- a-In–Ga–Zn–O with cation ratio In:Ga:Zn = 1:1:2, O atom (bonded to 2 In and 2 Zn; 2.90 Å from the defect) at an O vacancy with one H 3.4 Å away (charge -1; as H on metal; the missing O was bonded to 1 Ga and 3 Zn; the metals nearest to the vacant site are Zn at 1.5 Å, Ga at 1.6 Å, Zn at 2.8 Å, Zn at 3.3 Å and Zn at 3.4 Å): LAK on r²SCAN geometries (remark: such values missed their lab check; a learned potential made the glass; metals trap two of the electrons, and in HSE06 such forms are almost never as stable as charge +1) C_Q (e²qQ/h) of ¹⁷O 1.86 MHz
- non-crystalline In-Ga oxide of metal composition In:Ga = 2:1, O atom (bonded to 2 In and 2 Ga; 2.93 Å from the defect) at an O vacancy holding one H (charge +1; as H on metal; the missing O was bonded to 4 In; nearest metals In at 2.2 Å, In at 2.2 Å, In at 2.5 Å, In at 2.6 Å and Ga at 3.6 Å): r²SCAN (remark: such values missed their lab check; a learned potential made the glass) C_Q (e²qQ/h) of ¹⁷O 3.28 MHz, η (EFG) 0.54
- amorphous Ga-Zn oxide (Ga:Zn = 1:2), O atom (bonded to 4 Zn; 2.68 Å from the defect) at an O vacancy holding one H (charge -1; as H on metal; the missing O was bonded to 1 Ga and 3 Zn; nearest metals Zn at 1.3 Å, Ga at 1.7 Å, Zn at 2.0 Å, Zn at 2.1 Å and Zn at 3.2 Å): r²SCAN (remark: such values missed their lab check; a learned potential made the glass; it may ionize in a larger cell; metals trap two of the electrons, and in HSE06 such forms are almost never as stable as charge +1) C_Q (e²qQ/h) of ¹⁷O 3.26 MHz, η (EFG) 0.69
- amorphous In-Ga oxide (In:Ga = 1:5), O atom (bonded to 3 Ga; 3.52 Å from the defect) at an O vacancy holding two H (charge +2; as one H on metal and a hydroxyl; the missing O was bonded to 3 Ga; nearest metals Ga at 1.9 Å, Ga at 1.9 Å, Ga at 3.1 Å, Ga at 3.8 Å and Ga at 3.9 Å): HSE06 on r²SCAN geometries (remark: such values missed their lab check; a learned potential made the glass) C_Q (e²qQ/h) of ¹⁷O 4.42 MHz
- non-crystalline Ga-Zn oxide of metal composition Ga:Zn = 5:1, O atom (neighbours Ga at 1.77 Å (which has 4 O), Ga at 1.79 Å (4 O); 2.09 Å from the defect) at an O vacancy (charge +2; the missing O was bonded to 3 Ga; nearest metals Ga at 1.6 Å, Ga at 2.2 Å, Ga at 2.6 Å, Ga at 3.3 Å and Ga at 3.4 Å): HSE06 on r²SCAN geometries (remark: such values missed their lab check; a learned potential made the glass; includes a lasting rearrangement of the glass) C_Q (e²qQ/h) of ¹⁷O -5.45 MHz, η (EFG) 0.76
- amorphous Ga2O3, O atom (neighbours Ga at 1.86 Å (which has 5 O), Ga at 1.88 Å (4 O), Ga at 2.01 Å (4 O); 2.1 Å from the defect) at an O vacancy (charge +2; the missing O was bonded to 3 Ga; nearest metals Ga at 1.9 Å, Ga at 2.2 Å, Ga at 2.9 Å, Ga at 3.0 Å and Ga at 3.2 Å): r²SCAN (remark: such values missed their lab check; a learned potential made the glass; includes a lasting rearrangement of the glass) C_Q (e²qQ/h) of ¹⁷O 5.21 MHz, η (EFG) 0.44
- amorphous In-Zn oxide (In:Zn = 2:1), O atom (bonded to 3 In; to 2 In and 1 Zn without the defect; 2.02 Å from the defect) at interstitial H (charge +1; as a hydroxyl; nearest metals In at 2.6 Å, Zn at 2.6 Å, In at 2.7 Å, In at 2.7 Å and In at 3.0 Å): HSE06 on r²SCAN geometries (remark: such values missed their lab check; a learned potential made the glass; includes a lasting rearrangement of the glass) C_Q (e²qQ/h) of ¹⁷O 3.72 MHz
- a-In–Ga–Zn–O with cation ratio In:Ga:Zn = 2:3:1, O atom (bonded to 2 In and 1 Ga; 2.44 Å from the defect) at an O vacancy holding one H (charge -1; as H on metal; the missing O was bonded to 2 In, 1 Ga and 1 Zn; nearest metals In at 1.7 Å, Zn at 2.2 Å, Ga at 2.3 Å, In at 3.1 Å and Ga at 3.4 Å): HSE06 on r²SCAN geometries (remark: such values missed their lab check; a learned potential made the glass; it may ionize in a larger cell; metals trap two of the electrons, and in HSE06 such forms are almost never as stable as charge +1) C_Q (e²qQ/h) of ¹⁷O 5.74 MHz
- non-crystalline In-Ga oxide of metal composition In:Ga = 1:1, O atom (bonded to 3 In; 3.35 Å from the defect) at interstitial H (charge +1; as a hydroxyl; nearest metals In at 2.6 Å, In at 2.6 Å, In at 3.0 Å, In at 3.4 Å and In at 3.4 Å): HSE06 on r²SCAN geometries (remark: such values missed their lab check; a learned potential made the glass) C_Q (e²qQ/h) of ¹⁷O 5.71 MHz
- a-In–Ga–Zn–O with cation ratio In:Ga:Zn = 1:3:6, O atom (bonded to 4 Zn at 1.94 to 2.05 Å), quenched structure 7, no defects: r²SCAN (remark: such values missed their lab check; a learned potential made the glass) C_Q (e²qQ/h) of ¹⁷O -1.79 MHz, η (EFG) 0.07
- amorphous In-Zn oxide (In:Zn = 5:1), O atom (bonded to 2 In and 2 Zn at 2.08 to 2.36 Å), defect-free, quenched sample 3: HSE06 on r²SCAN geometries (remark: such values missed their lab check; a learned potential made the glass) C_Q (e²qQ/h) of ¹⁷O -3.11 MHz
- a-In–Ga–Zn–O with cation ratio In:Ga:Zn = 1:4:1, O atom (bonded to 1 In and 2 Ga; 3.22 Å from the defect) at interstitial H (charge -1; as H on metal; nearest metals Ga at 1.7 Å, Ga at 1.8 Å, Ga at 2.6 Å, Zn at 2.7 Å and In at 3.1 Å): HSE06 on r²SCAN geometries (remark: such values missed their lab check; a learned potential made the glass; usually not the lowest form at this charge) C_Q (e²qQ/h) of ¹⁷O 5.96 MHz
- non-crystalline In-Ga oxide of metal composition In:Ga = 3:1, O atom (bonded to 4 In at 2.10 to 2.20 Å), quenched structure 7, no defects: r²SCAN (remark: such values missed their lab check; a learned potential made the glass) C_Q (e²qQ/h) of ¹⁷O 1.65 MHz, η (EFG) 0.74
- amorphous phase of InGaZnO4 (3 K/ps quench), O atom (bonded to 2 In and 2 Zn at 1.92 to 2.21 Å), quenched structure 6, no defects: HSE06 on r²SCAN geometries (remark: such values missed their lab check; a learned potential made the glass) C_Q (e²qQ/h) of ¹⁷O 2.39 MHz
- a-In–Ga–Zn–O with cation ratio In:Ga:Zn = 3:2:1, O atom (bonded to 2 In and 2 Ga; to 2 In and 1 Ga without the defect; 3.30 Å from the defect) at interstitial H (charge +1; as a hydroxyl; nearest metals Zn at 2.3 Å, Ga at 2.4 Å, In at 2.6 Å, Ga at 3.0 Å and In at 3.0 Å): r²SCAN (remark: such values missed their lab check; a learned potential made the glass) C_Q (e²qQ/h) of ¹⁷O -1.97 MHz, η (EFG) 0.16
- non-crystalline Ga-Zn oxide of metal composition Ga:Zn = 1:5, O atom (bonded to 4 Zn; 3.70 Å from the defect) at an O vacancy holding one H (charge +1; as H on metal; the missing O was bonded to 1 Ga and 2 Zn; nearest metals Zn at 1.7 Å, Zn at 1.8 Å, Ga at 2.9 Å, Zn at 3.0 Å and Zn at 3.5 Å): HSE06 on r²SCAN geometries (remark: such values missed their lab check; a learned potential made the glass) C_Q (e²qQ/h) of ¹⁷O 2.69 MHz